Computed values

Task: estimate the r2SCAN-L result for TlRbLi2TeSe (P4mm) ((1+1) SL).
Answer: electron effective mass 0.52 m_e

Task: estimate the DFT-r2SCAN result for NaCaCl3 (R3c).
Answer: electron effective mass 0.43 m_e

Task: estimate the DFT-PBEsol result for Na2Cu2BrClI2 (P3m1) (1 + 1 superlattice).
Answer: electron effective mass 0.22 m_e

Q: What does DFT (LDA) give for Ga2Se2Te (I41md)?
A: The electron effective mass is 0.15 m_e.

Task: estimate the MS-PBEl result for cubic BaZrO3 (Pm-3m).
Answer: electron effective mass 0.52 m_e

Task: estimate the LAK result for Na2RhSbSe4 (P21/m) ((2+2) SL).
Answer: electron effective mass 0.68 m_e

Task: estimate the DFT-PBEsol result for B2AsP (P-4m2) ((2+2) SL).
Answer: electron effective mass 0.33 m_e

Q: What does DFT-r2SCAN give for NiPtO4 (P-3m1) ((3+3) SL)?
A: The electron effective mass is 1.25 m_e.

Q: What does revTPSS give for LaBrClI (Pm) ((1+1) SL) (remark: doubtful)?
A: The electron effective mass is 3.25 m_e.

Q: What does DFT-r2SCAN give for CsRhS2 (R-3m)?
A: The electron effective mass is 0.42 m_e.

Q: What does DFT-PBEsol give for Rb2SrCaAs2 (P-4m2)?
A: The electron effective mass is 0.21 m_e.

Task: estimate the AM05 result for LiHg2InSe2S2 (C2) (1 + 1 superlattice).
Answer: electron effective mass 0.12 m_e

Q: What does MS2 give for NbCoSi (F-43m)?
A: The electron effective mass is 0.23 m_e.

Q: What does DFT-PBEsol give for Mg2Zn2SSe3 (P-421m) (2 + 2 superlattice)?
A: The electron effective mass is 0.16 m_e.

Task: estimate the EV93 result for ZnInAsSe (R3m).
Answer: electron effective mass 0.08 m_e

Task: estimate the HLE17 result for CsTbS2 (R-3m) (remark: doubtful).
Answer: electron effective mass 5.79 m_e

Q: What does r2SCAN+D3(BJ) give for Ga4TeSeS2 (P3m1) (3 + 3 superlattice) (remark: doubtful)?
A: The electron effective mass is 0.24 m_e.

Q: What does DFT-r2SCAN give for Ti2Fe3As2 (R3m) (remark: doubtful)?
A: The electron effective mass is 3.15 m_e.

Q: What does DFT-PBEsol give for MgGeSbAs (I212121) ((1+1) SL) (remark: doubtful: the gap is so narrow that the bands may be inverted)?
A: The electron effective mass is 0.04 m_e.

Task: estimate the BEEF-vdW result for Sr2SiGeO6 (P4/mmm) ((1+1) SL).
Answer: electron effective mass 0.20 m_e

Q: What does optB88-vdW give for ZrSnPt2S2Se6 (Pm) ((1+1) SL)?
A: The electron effective mass is 0.53 m_e.

Task: estimate the HISS+SOC result for Sr4AgAuO4F2 (C2/m).
Answer: electron effective mass 0.75 m_e

Q: What does SCAN give for Rb2SrCaP2 (P-4m2)?
A: The electron effective mass is 0.29 m_e.

Task: estimate the BEEF-vdW result for tetragonal BaO2 (I4/mmm).
Answer: electron effective mass 0.61 m_e

Task: estimate the DFT-HSE06 result for cubic LaAlO3 (Pm-3m).
Answer: electron effective mass 0.45 m_e

Q: What does DFT-PBEsol give for Zn4SeTe3 (R3m)?
A: The electron effective mass is 0.09 m_e.

Task: estimate the DFT-HSE06 result for SrCaAg2AsP (P3m1) ((1+1) SL).
Answer: electron effective mass 0.06 m_e

Q: What does TPSS give for Li2Lu2Pd2SiGe (P3m1) ((3+3) SL)?
A: The electron effective mass is 0.33 m_e.

Q: What does r2SCAN+D3(BJ) give for ZrTiSe2H2Br2 (R3m) ((2+2) SL)?
A: The electron effective mass is 2.45 m_e.

Q: What does DFT-r2SCAN give for LaScAg2Cd2P4 (P3m1) (2 + 2 superlattice)?
A: The electron effective mass is 0.53 m_e.

Q: What does DFT-r2SCAN give for Sr2Y2O4IBr (P4mm) ((1+1) SL)?
A: The electron effective mass is 0.51 m_e.

Task: estimate the DFT-r2SCAN result for Sc2SeSF2 (P21/m) ((2+2) SL).
Answer: electron effective mass 0.51 m_e